cadmium antimonide CdSb₂ (space group I4₁22) by r2SCAN + spin-orbit coupling (remark: The undoped crystal's own electrons and holes change the coefficient by 10 μV/K or more up to 10¹⁸ per cm³ at 300 K, up to 10¹⁹ at 600 K and up to 10²⁰ at 900 K, and the second set's often at heavier doping and lower temperature too. Those values, of which some even have their sign reversed, hang on the gap, and on giving electrons and holes the same relaxation time. r2SCAN usually makes a gap too narrow. HSE06 gives these bands a gap of 0.34 eV) => intrinsic Seebeck coefficient at 300 K with DOS scattering -188 uV/K, intrinsic Seebeck coefficient at 600 K with DOS scattering -158 uV/K, intrinsic Seebeck coefficient at 900 K with DOS scattering -126 uV/K
AgO₈P₃ (space group C2/m) by DFT-r2SCAN (remark: has imaginary modes) => largest imaginary phonon frequency -91 cm-1, ω_max 1310 cm-1, maximum ω_LO(Γ) 1309 cm-1